First-principles data

amorphous SiOₓ with x = 1.75 (modelled as Si40O70), reaction Si-Si + HF → Si-F + H-Si of one molecule with one Si-Si bond, at one 2.38 Å bond picked as typical, with the attacked Si bonded to 3 O and 1 Si, and the leaving Si to 3 O and 1 Si at angles of 109°, 110° and 117° to the bond by PBE0-D3(BJ) on r2SCAN+rVV10 geometries (remark: the glass is a bond-switching model) => calculated E$_{g}$(Γ) before the molecule arrives 6.37 eV, calculated Γ-point electronic gap of the cell in the initial state (molecule in place, not yet reacted) 6.38 eV, calculated band gap E$_{g}$ at Γ for the transition structure 6.39 eV, calculated Γ-point band gap of the product supercell 6.50 eV
amorphous sp²-bonded BN, reaction B-N + NH3 → B-NH2 + H-N of one molecule with one B-N bond, at one 1.51 Å bond picked for a low transition state and for a low product, with the attacked B bonded to 3 N, and the leaving N to 3 B at angles of 105° and 135° to the bond by PBE0-D3(BJ) on r2SCAN+rVV10 geometries (remark: the glass is a bond-switching model) => calculated E$_{g}$(Γ) before the molecule arrives 4.25 eV, calculated Γ-point band gap of the product supercell 4.34 eV
non-crystalline Ta$_{2}$O$_{5}$, reaction Ta-O + HF → Ta-F + H-O of one molecule with one Ta-O bond, local geometry of one bond selected for a low transition state: length 2.01 Å, Ta–O–Ta angles involving it 100° and 141°, 5 O nearest neighbours at the attacked Ta, 3 Ta at the leaving O by PBE0-D3(BJ) on r2SCAN+rVV10 geometries (remark: a learned potential made the glass; the attacked bond doesn't fully break) => calculated band gap E$_{g}$ at Γ for the transition structure 5.55 eV, calculated Γ-point band gap of the product supercell 5.55 eV
amorphous SiOₓ with x = 1.5 (modelled as Si44O66), reaction Si-O + HF → Si-F + H-O of one molecule with one Si-O bond, at one 1.63 Å bond picked as typical, with the attacked Si bonded to 3 O and 1 Si, and the leaving O to 2 Si at an angle of 146° to the bond by PBE0-D3(BJ) on r2SCAN+rVV10 geometries (remark: the glass is a bond-switching model) => calculated E$_{g}$(Γ) before the molecule arrives 4.65 eV, calculated Γ-point electronic gap of the cell in the initial state (molecule in place, not yet reacted) 4.60 eV, calculated band gap E$_{g}$ at Γ for the transition structure 4.47 eV, calculated Γ-point band gap of the product supercell 4.66 eV
silicon-rich hydrogenated amorphous silicon nitride (SiN:H) with 13% H (modelled as Si52N56H16), reaction Si-N + HF → Si-F + H-N of one molecule with one Si-N bond, at one 1.78 Å bond picked for a low transition state, with the attacked Si bonded to 3 N and 1 Si, and the leaving N to 3 Si at angles of 103° and 113° to the bond by PBE0-D3(BJ) on r2SCAN+rVV10 geometries (remark: the glass is a bond-switching model) => calculated E$_{g}$(Γ) before the molecule arrives 3.99 eV, calculated Γ-point electronic gap of the cell in the initial state (molecule in place, not yet reacted) 4.00 eV
Si$_{36}$N$_{22}$C$_{28}$H$_{54}$ model of a-SiCN:H at 39 at% H, reaction Si-H + H2 → Si-H + H2 of one molecule with one Si-H bond, for a representative 1.5 Å bond between the Si under attack (bound to 1 H, 1 N, 2 C) and the leaving-group H (bound to 1 Si) by PBE0-D3(BJ) on r2SCAN+rVV10 geometries (remark: the glass is a bond-switching model) => calculated E$_{g}$(Γ) before the molecule arrives 5.46 eV, calculated Γ-point electronic gap of the cell in the initial state (molecule in place, not yet reacted) 5.50 eV, calculated band gap E$_{g}$ at Γ for the transition structure 5.39 eV, calculated Γ-point band gap of the product supercell 5.47 eV
non-crystalline HfAl$_{2}$O$_{5}$, reaction Al-O + H2O → Al-OH + H-O of one molecule with one Al-O bond, at one 1.73 Å bond selected for low transition-state and product energies, attacked Al coordinated by 4 O, leaving O by 3 Al, Al–O–Al angles of 116° and 125° to the breaking bond by r2SCAN+rVV10 (remark: a learned potential made the glass) => calculated E$_{g}$(Γ) before the molecule arrives 4.72 eV, calculated Γ-point electronic gap of the cell in the initial state (molecule in place, not yet reacted) 4.56 eV
OH-containing amorphous SiO$_{2}$ (OH/Si molar ratio 1/6, cell composition Si$_{36}$O$_{75}$H$_{6}$), reaction Si-OH + NH3 → Si-NH2 + H2O of one molecule with one Si-OH bond, attack at Si in 4-fold O coordination, leaving O attached to 1 H and 1 Si with a bond angle of 125°, at one 1.61 Å bond selected for a low-energy TS by PBE0-D3(BJ) on r2SCAN+rVV10 geometries (remark: the glass is a bond-switching model) => calculated E$_{g}$(Γ) before the molecule arrives 8.08 eV, calculated Γ-point electronic gap of the cell in the initial state (molecule in place, not yet reacted) 7.73 eV, calculated band gap E$_{g}$ at Γ for the transition structure 6.44 eV, calculated Γ-point band gap of the product supercell 6.47 eV
amorphous SiOCN with 11% H (modelled as Si40O40N18C10H14), reaction Si-N + HCl → Si-Cl + H-N of one molecule with one Si-N bond, at one 1.72 Å bond picked for a low transition state, with the attacked Si bonded to 1 O and 3 N, and the leaving N to 1 H and 2 Si at angles of 116° and 116° to the bond by PBE0-D3(BJ) on r2SCAN+rVV10 geometries (remark: the glass is a bond-switching model; the highest of 2 saddles; the attacked bond doesn't fully break) => calculated band gap E$_{g}$ at Γ for the transition structure 6.03 eV
non-crystalline Si$_{4}$O$_{5}$N$_{2}$, reaction Si-N + HF → Si-F + H-N of one molecule with one Si-N bond, for one 1.62 Å Si–N bond selected for low transition-state energy, attacked Si coordinated by 3 N and 1 O, leaving N by 2 Si, Si–N–Si angle 142° by PBE0-D3(BJ) on r2SCAN+rVV10 geometries (remark: a learned potential made the glass) => calculated E$_{g}$(Γ) before the molecule arrives 5.80 eV, calculated Γ-point electronic gap of the cell in the initial state (molecule in place, not yet reacted) 6.18 eV
borosilicate glass with four B to 15 Si (modelled as Si30B8O72), reaction Si-O + HF → Si-F + H-O of one molecule with one Si-O bond, at one 1.63 Å bond picked as typical, with the attacked Si bonded to 4 O, and the leaving O to 2 Si at an angle of 124° to the bond by PBE0-D3(BJ) on r2SCAN+rVV10 geometries (remark: the glass is a bond-switching model; the highest of 2 saddles) => calculated band gap E$_{g}$ at Γ for the transition structure 8.27 eV
amorphous Al3O3N, reaction Al-O + H2O → Al-OH + H-O of one molecule with one Al-O bond, at one 1.84 Å bond picked as typical, with the attacked Al bonded to 3 O and 1 N, and the leaving O to 3 Al at angles of 112° and 141° to the bond by PBE0-D3(BJ) on r2SCAN+rVV10 geometries (remark: a learned potential made the glass; the molecule falls apart with no barrier) => calculated Γ-point band gap of the product supercell 4.51 eV